formula, space group, case, theory, surface energy [J/m2]
tetragonal nickel iridium silicide (NiIr3Si2), P-4m2, "(211) slab, spin-restricted", r2SCAN, 2.33